Calculations on the gas-phase reaction MoO2 → MoO + O with PBE0-D3(BJ) (remark: not checked against measurements) yield a reaction enthalpy at 298 K of 604.7 kJ/mol and a ΔS at 298 K and 1 bar of 127 J/(mol K).
Calculations on a C atom (in C11H21O2; bonded to 4 C; one of 2 alike) of reacted 2,2,6,6-tetramethyl-3,5-heptanedione (enol) (turned into C11H21O2 (with H from the slab, on Si)) on 2×1-reconstructed Si(100) slab with both atoms of every dimer singly H-terminated (coverage 0.42 per nm²) with PBEsol ΔSCF on r²SCAN+rVV10 geometries (remark: not checked against measurements; other products may be lower) yield a core-level C 1s binding-energy shift (relative to C bonded to 4 C in gaseous Hthd, 1.53, 1.53, 1.54 and 1.54 Å from its heavy neighbours) of -1.21 eV.
Calculations on the band of the torsion of OH bonded to Hf (mixed with the motion of the slab's own bonds; one mode per cell) at the reacting site before the step O-H* + Hf(OMe)4 → O-Hf(OMe)3* + MeOH on hydroxylated monoclinic HfO2(-111), with 2.3 terminal OH and 2.3 bridging OH per nm² (1.3 nm² cell) with r²SCAN+rVV10 (remark: such values missed their lab check in r2SCAN+rVV10; less sure, as it couples to atoms that were held) yield a harmonic frequency of 552 cm^-1.
Calculations on tetrakis(dimethylamido)hafnium adsorbed on a full inhibitor layer of ethanol (bound by EtOH → C2H5O* + ½ H2; 5.7 per nm²), less one molecule per cell, on clean Ru(0001) (1.57 nm² cell) with r²SCAN+rVV10 (remark: not checked against measurements; the inhibitors move aside, over an unknown barrier) yield a non-dissociative adsorption energy (negative if bound) of -0.57 eV.
Calculations on an In atom (bonded to 5 O at 2.04 to 2.27 Å) in amorphous In-Ga-Zn oxide (In:Ga:Zn = 5:1:6) (defect-free, quenched sample 1) with r²SCAN with semicore states (remark: such values missed their lab check, which had only other elements; a learned potential made the glass) yield a ¹¹⁵In quadrupolar coupling constant C_Q of -122 MHz.
With transition-state theory on rev-vdW-DF2//r²SCAN+rVV10, we obtain for the reaction Mo(CO)6 → Mo(CO)6* (between the inhibitors) at a full inhibitor layer of ethanol (bound by EtOH → C2H5O* + ½ H2; 6.7 per nm²) on clean W(110) (1.48 nm² cell, gas at 10 Pa) (remark: not checked against measurements; from a constrained structure, not a true saddle; the inhibitors move aside, over an unknown barrier; the top may be a constrained point on the way into the layer; with estimated vibrations) an Arrhenius Ea of the reaction from the adsorbed state at 250 °C of 2.84 eV, a base-10 logarithm of the unimolecular rate constant from the adsorbed state in s⁻¹ at 250 °C of -17.0, a log kb (base 10, backward reaction, s⁻¹) at 250 °C of -21.6 and a lg of the reactive collision probability at the surface at 250 °C of -31.1.
Calculations on a C atom (bonded to O and 2 C) of intact adsorbed hexafluoroacetylacetone (enol) on β-Si3N4(0001) with 6.0 NH2 and 6.0 NH per nm² (coverage 0.67 per nm²) with r²SCAN ΔSCF on r²SCAN+rVV10 geometries (remark: not checked against measurements; at best metastable, as a reacted form is lower) yield a C 1s core-level shift vs. gas-phase hexafluoroacetylacetone (reference C bonded to O and 2 C, 1.23, 1.43 and 1.54 Å from its non-H neighbours) of -4.27 eV, an initial-state part of the C 1s shift (relative to C bonded to O and 2 C in gaseous Hhfac, 1.23, 1.43 and 1.54 Å from its heavy neighbours) of -3.20 eV and a final-state (screening) part of the C 1s shift (relative to C bonded to O and 2 C in gaseous Hhfac, 1.23, 1.43 and 1.54 Å from its heavy neighbours) of -1.07 eV.
Calculations on the gas-phase dissociative ionization e⁻ + Rh(EtCp)(C2H4)2 → Rh(EtCp)(C2H4)⁺ + C2H4 + 2 e⁻ with PBE0-D3(BJ)//ωB97X-D3(BJ) (remark: not checked against measurements) yield a minimum energy thermochemically required for the reaction at 0 K of 8.11 eV.